Cu2InSc2 (211) (P4/mbm) was studied in r2SCAN meta-GGA, where its surface energy γ equals 1.44 J/m^2. Within DD-r2SCANH with spin-orbit coupling, BrSY (Pmmn) is found to have an excess of the smallest direct bandgap over the fundamental bandgap at the DD-r2SCANH level of 0.00 eV.